Formula	Symmetry	System	Functional	Cell volume per atom [A^3/atom]
InAl2As2Sb	Imm2	-1% uniaxial strain along [001]	MACE-MPA-0 (machine-learned potential)	27.1
ZrSSe	P21/m	-	PBE+D3(BJ)	23.2
L12 Fe3Ni	Pm-3m	-	PBEsol	10.6
ordered In0.75Ga0.25N	P3m1	-	PBEsol	14.5